Computed values

rev-vdW-DF2//r2SCAN+rVV10 run on clean TiN(100) surface, reaction GaCl3 → GaCl2* + Cl* at a full inhibitor layer of butanethiol (bound by BuSH → C4H9S* + ½ H2; 5.6 per nm²), less one molecule per cell,, 1.78 nm² cell (remark: not checked against measurements; other bonds change too; the reference layer relaxed to a lower form) finished: reaction energy to the adsorbed products, relative to the separated reactants = -1.44 eV
RPBE//r2SCAN+rVV10 run on pristine W(110), reaction C4H9S* + H2 → BuSH + H* at a full inhibitor layer of butanethiol (bound by BuSH → C4H9S* + ½ H2; 6.1 per nm²), 1.48 nm² cell (remark: r2SCAN+rVV10 missed its lab check on layers' densities and losses) finished: reaction energy to the adsorbed products, relative to the separated reactants = 1.15 eV, reaction energy between isolated reactants and isolated products = 0.39 eV, energy required to desorb the gaseous product = -0.76 eV
ωB97M-V//r2SCAN+rVV10 run on methylated a-SiO2 (SiOCH model) with 2.8 Si-CH3 and 1.4 OH per nm², reaction Ru(tmm)(CO)3 → Ru(tmm)(CO)2* + CO (Ru(tmm)(CO)3 = tricarbonyl(trimethylenemethane)ruthenium) at a full inhibitor layer of (tert-butyl)(dimethylamino)dimethylsilane (bound by SiMe2(tBu)(NMe2) + H* → SiC6H15* + C2H7N; 0.7 per nm²), 1.45 nm² cell (remark: not checked against measurements; one patch of a glass that a learned potential made; the slab may have a lower form) finished: reaction energy between isolated reactants and isolated products = 0.93 eV
r2SCAN+rVV10 run on amorphous HfO2 surface bearing 6.7 OH groups per nm², reaction [C8H17S]* + Hf(NMe2)4 → NMe2* + [C8H17S]Hf(NMe2)3 (Hf(NMe2)4 = tetrakis(dimethylamido)hafnium) at a full inhibitor layer of 1-octanethiol (bound by OctSH + OH* → C8H17S* + H2O; 4.2 per nm²), 1.19 nm² cell (remark: not checked against measurements; one patch of a glass that a learned potential made) finished: reaction energy to the adsorbed products, relative to the separated reactants = 1.98 eV